DFT results

C_O with added F near the a-SiO2/a-InGaZnO4 interface (at a depth of 4.0 Å in amorphous InGaZnO4 from interface 1) was studied in r2SCAN (remark: one site in one model; includes a wider rearrangement of the stack; an unsure charge correction; not checked against measurements), where its binding energy of F relative to interstitial F at 5.1 Å into the amorphous InGaZnO4, positive for bound, E_F at the a-InGaZnO4 VBM equals 1.48 eV, its E_b (positive if bound) vs. interstitial F 5.1 Å into amorphous InGaZnO4, E_F at mid-gap of amorphous InGaZnO4 equals 1.48 eV and its E_bind (> 0 if bound) relative to interstitial F 5.1 Å into amorphous InGaZnO4, E_F at CBM (a-InGaZnO4) equals 1.29 eV.